* TiZrMg2O6 [R3], m/n superlattice, m = 1, n = 1: SCAN calculated energy band gap 4.04 eV
* Ga6CdLiCa2 [P-4m2], m/n superlattice, m = 1, n = 1: HSE06 calculated energy band gap 0.00 eV
* silicon(IV) sulfide, sheet: HSE12s calculated energy band gap 2.29 eV
* BiInAu3Sb [Cmmm], m/n superlattice, m = 1, n = 1: SG4 calculated energy band gap 0.00 eV
* rock-salt yttrium(III) nitride: evGW@r²SCAN calculated energy band gap 0.91 eV; vs experiment: band gap = 1.5 eV
* CoFeNbMg [P4/mmm], m/n superlattice, m = 2, n = 2: HSE06 calculated energy band gap 0.00 eV
* AlAuNiHf [P-3m1]: PBEsol calculated energy band gap 0.00 eV
* PbCdAsP [I212121], m/n superlattice, m = 1, n = 1: HSE06 calculated energy band gap 0.00 eV